* sphalerite-type GaN with Y occupying 8.33% of the cation sublattice, fully relaxed Ga$_{44}$Y$_{4}$N$_{48}$ supercell, one special quasi-random structure: r²SCAN+rVV10 (remark: not checked against measurements) ΔE relative to wurtzite 26.0 meV per formula unit
* first intermediate in the aqueous cleavage of the Ge-H bond of GeH(GeH3)2-H (a cluster model of germanium) by water (helped by ethylenediamine), 3 further explicit waters, etchant at 1 mol/L, associative path; at this point: adduct: B3LYP-D4/C-PCM d(Ge–H) for the bond to the leaving group 1.543 Å, length of the new Ge-O bond 2.062 Å, bond angle between the newly attached and departing groups 86 degrees
* H/Si$_{0.5}$Ge$_{0.5}$(100)-(2×1) (1 H per dimer atom) + HF (2.4 nm⁻²), recoil ejection of GeH2 from the surface, kick along the outward normal to the group GeH2 as a whole, which has 1 Ge-Si and 1 Ge-Ge bonds to the surface and whose Ge lies 2.98 Å below the highest atom, 1.22 nm² cell at 0 K: HSE06 on r²SCAN geometries (remark: not checked against measurements) ΔE for removal of neutral GeH$_{2}$ to infinity (all atoms frozen) 4.40 eV
* hydroxylated monoclinic ZrO2(-111), with 4.5 bridging OH per nm², etch step HF(g) → F (on 1 Zr) + H (on 1 O) (HF splitting its H-F bond, starting over Zr and O), A$_{cell}$ = 1.33 nm²: RPBE//r²SCAN+rVV10 (remark: not checked against measurements; other bonds change too) energy of the same dissociation (from the separated reactants to its lowest product found, which may be bonded otherwise than in the equation) -1.00 eV
* gas-phase dissociative ionization e⁻ + Rh(NMe2)2 → Rh(NMe2) + NMe2⁺ + 2 e⁻: B2GP-PLYP-D3(BJ)//ωB97X-D3(BJ) (remark: not checked against measurements; a ground state's spin is unsure; the ion is taken intact, though it has a lower isomer) 0 K thermochemical threshold energy 11.70 eV
* pseudomorphic Os on V(110), 3 monolayers: r²SCAN+rVV10 (remark: the slab's magnetism may be an artefact) workfunction 5.43 eV, nearest-neighbour distance between first-layer atoms and substrate V atoms 2.56 Å, QTAIM (Bader) charge per atom of the first layer -0.48 e, absolute value of the Hirshfeld-projected spin moment per atom, top layer 0.00 Bohr magnetons, top-layer ε$_{d}$ relative to E$_{F}$ -2.02 eV
* wurtzite AlN (space group P63mc), Al on N's site, in its lowest form at each charge: HSE06 hybrid DFT (remark: not checked against measurements) lowest diagonal component of the elastic dipole tensor in its principal axes, for charge state +1 and a Fermi level at the valence band edge (positive if it swells the crystal) 21.1 eV, P$_{2}$ (principal elastic dipole components ordered P$_{1}$ ≤ P$_{2}$ ≤ P$_{3}$, positive = expansive), q = +1, E$_{F}$ = E$_{VBM}$ 21.1 eV, P$_{1}$ in the +1 charge state for E$_{F}$ = E$_{v}$ (elastic dipole principal values ordered P$_{1}$ ≥ P$_{2}$ ≥ P$_{3}$, positive for dilatation of the crystal) 28.3 eV
* Co/Si-terminated CoSi(100) slab with O substituted for one of its top-layer Si atoms, structural relaxation displaces oxygen from the site: r²SCAN+rVV10 on rescaled rev-vdW-DF2 geometries (remark: the same calculation in rev-vdW-DF2 missed its lab check on pure metals; the slab may have a lower magnetic state; the clean slab may be magnetic) substitution energy of O for Si (O referenced to gas-phase H$_{2}$O minus H$_{2}$, Si to solid Si) 2.29 eV
* gaseous TaH2F2, name: difluorodihydridotantalum: CCSD(T)//ωB97X-D3(BJ) (remark: not checked against measurements; a ground state's spin is unsure) adiabatic electron affinity (EA_a) 0.79 eV, vertical photodetachment energy of the anion 1.39 eV
* gas-phase ion-pair formation e⁻ + Zr(NH2)3(NMe2) → Zr(NH2)3⁺ + NMe2⁻ + e⁻: ωB97M-V//ωB97X-D3(BJ) (remark: not checked against measurements) 0 K thermochemical threshold energy 8.98 eV
* gaseous GaH2(OSiMe3), name: dihydrido(trimethylsiloxo)gallium: ωB97X-D3(BJ) centre-to-ligand Ga–H distance 1.564 Å, gallium–oxygen distance 1.778 Å, bond angle ∠(H–Ga–H) 128 degrees, smallest H–Ga–O bond angle 115 degrees, largest angle subtended at Ga by H and O 117 degrees
* amorphous Al$_{2}$O$_{3}$ with 7.2×10¹⁴ OH/cm², reaction [C4H10O3P]* + Ru(tmm)(CO)3 → [C4H10O3P]Ru(tmm)(CO)2* + CO (Ru(tmm)(CO)3 = tricarbonyl(trimethylenemethane)ruthenium) at a full inhibitor layer of butylphosphonic acid (bound by BuPO3H2 + OH* → PC4H10O3* + H2O; 5.4 per nm²), 1.11 nm² supercell, gas pressure 10 Pa: transition-state theory on HSE06-D3(BJ)//r²SCAN+rVV10 (remark: not checked against measurements; from a constrained structure, not a true saddle; one patch of a glass that a learned potential made; the final products' energy is unknown; the reference layer relaxed to a lower form; the slab has a lower form; with estimated vibrations) common logarithm of the net per-site reaction rate in s⁻¹ at 150 °C, competition from other reactions ignored -42.5, common logarithm of the net per-site reaction rate in s⁻¹ at 250 °C, competition from other reactions ignored -34.7, common logarithm of the net per-site reaction rate in s⁻¹ at 350 °C, competition from other reactions ignored -29.4
* TiO$_{2}$ in the rutile structure, (100) film strained 25% of the way to the lattice of SnO2, space group Pnn2, the ideal rutile cell's axes, single domain at 0 K and fixed strain: r²SCAN+rVV10 with PBEsol's Born charges and ε∞ (remark: this method missed its lab check; functionals disagree on how polar it is; the cell is polar, so this may be a frozen ferroelectric's response; undoped rutile TiO2 comes out much too soft) orientationally averaged static dielectric constant 357, out-of-plane static κ 258, static κ along the a axis 258, static permittivity ε$_{b}$ 390, zero-frequency relative permittivity for E ∥ c 422
* rutile tin(IV) oxide (space group P4$_{2}$/mnm), gold interstitial: HSE06 + a hydrogenic model with r²SCAN's band mass (remark: a lower state may be missing; spin-orbit coupling matters here, and is left out; less sure for a partly filled d or f shell; the host's gap may be too narrow; this method missed its lab check) E(+/0) - E$_{VBM}$ 2.84 eV, E$_{CBM}$ - E(+/0) 0.03 eV
* gaseous ReBr4, name: rhenium tetrabromide: binary-encounter-Bethe (BEB) theory on Hartree-Fock orbitals with an ωB97M-V threshold (remark: not checked against measurements; Hartree-Fock's electronic state may differ from DFT's) total electron-impact ionization cross section at the peak 19.1 Å², electron energy E$_{max}$ at peak ionization cross section 66 eV
* gas-phase reaction AlCl2F → AlClF + Cl: a collision-limit estimate on PBE0-D3(BJ) with Lindemann falloff (remark: not checked against measurements) log10 of an upper bound on the rate constant in s⁻¹ at 300 °C, in 100 Pa of N$_{2}$ -29.0
* gas-phase ligand exchange Rh(CH2CHCHCH2)Cp + Al(CH3)3 → Rh(CH2CHCHCH2)(CH3) + Al(CH3)2Cp: ωB97M-V//ωB97X-D3(BJ) (remark: not checked against measurements) 298 K reaction enthalpy 183.4 kJ/mol, ΔG of reaction at 100 °C and 1 bar 172.0 kJ/mol, ΔG of reaction at 200 °C and 1 bar 168.8 kJ/mol, ΔG of reaction at 300 °C and 1 bar 165.6 kJ/mol, ΔG of reaction at 400 °C and 1 bar 162.3 kJ/mol
* model 4 of a 4H-SiC slab with SiO$_{2}$-covered polar surfaces, C dangling bond (backed by three Si) (charge 0; spin moment 1 μB; 1.0 Å into the 4H-SiC from the interface at the C face (000-1) of 4H-SiC; nearest its centre are C at 0.0 Å, Si at 1.8 Å and Si at 1.8 Å) in a stack: PBEsol on HSE06 geometries (remark: atoms' shifts narrowly missed their lab check; one small model of the interface) defect-induced initial-state O 1s core-level shift for one atom 3.0 Å from the defect center -0.02 eV, average initial-state C 1s BE shift due to the defect for 4 atoms 3.1 Å from its center 0.00 eV, defect-induced initial-state C 1s core-level shift for one atom 3.2 Å from the defect center 0.03 eV, defect-induced initial-state Si 2p core-level shift for one atom 3.3 Å from the defect center -0.05 eV
* wurtzite gallium mononitride (space group P6$_{3}$mc), potassium replacing gallium: HSE06 hybrid DFT (remark: the host's gap may be too narrow) E(+/0) - E$_{VBM}$ 0.78 eV, E$_{CBM}$ - E(+/0) 2.43 eV, E(0/-) - E$_{VBM}$ 1.07 eV, E$_{CBM}$ - E(0/-) 2.14 eV, E(-/2-) - E$_{VBM}$ 1.52 eV, E$_{CBM}$ - E(-/2-) 1.69 eV
* ($\bar{1}$11)-oriented monoclinic HfO$_{2}$ after surface hydroxylation (2.3 × 10¹⁴ terminal and 2.3 × 10¹⁴ bridging OH groups/cm²), N atom (bonded to 2 C and Si, and to Hf of the surface) of intact adsorbed SiH(NMe2)3, adsorbed at a surface density of 0.76 × 10¹⁴ per cm²: PBEsol ΔSCF on r²SCAN+rVV10 geometries (remark: its lab check passed, but had no case like this) N 1s binding energy (referenced to the vacuum level of the adsorbate-free surface, calibrated to one measured line) 404.17 eV
* phosphosilicate glass (PSG) with P:Si = 1:8 (Si$_{32}$P$_{4}$O$_{74}$ model), reaction P-O + HF → P-F + H-O of one molecule with one P-O bond, one typical site, d(P–O) = 1.55 Å, ∠P–O–Si = 147°, attacked P coordination 4 O, leaving O coordination 1 P + 1 Si: transition-state theory on r²SCAN+rVV10 (remark: not checked against measurements; the glass is a bond-switching model; other bonds change too; the highest of 3 saddles; the H passes by way of another atom; a higher saddle may lie on the way; no tunnelling or back reaction) base-10 logarithm of the ZPE-inclusive rate prefactor in s⁻¹ at 900 °C 13.0
* interstitial H near the Si$_{4}$O$_{5}$N$_{2}$/Si(001) interface, 0.9 Å into the Si from interface 1, bonded to 1 N at charge +1, bonded to 1 Si at charge -1: TASK (remark: one site in one model; one charge is only metastable; a lower state of another sort isn't counted; its depth differs with its charge; the same calculation in HSE06 missed its lab check) thermodynamic transition level ε(+1/0) relative to the Si valence band maximum 1.22 eV
* P at the Σ5 CSL twist boundary on the (001) plane of fcc Ir, dopant on Ir site, 1.35 dopant atoms/nm²: LAK + Landauer transport (remark: the same calculation in r2SCAN missed its lab check on pure metals' clean boundaries; may not be converged) added area-specific resistance vs. the undoped boundary 0.085 fΩ m², Sharvin-corrected specific resistance 0.708 fΩ m², R̄ 58.5 %, specific Landauer conductance (per unit area) 0.8265 ×10¹⁵ S/m²
* O_i in a-In-Zn-O (In:Zn = 1:1), averaged over sites: HSE06 (relaxed in HSE06) (remark: a learned potential made the glass; not checked against measurements, and a related check on crystals missed; the sites that gave a value needn't be typical) E$_{CBM}$ - E(0/-) 0.23 eV, E(0/-) - E$_{VBM}$ 1.83 eV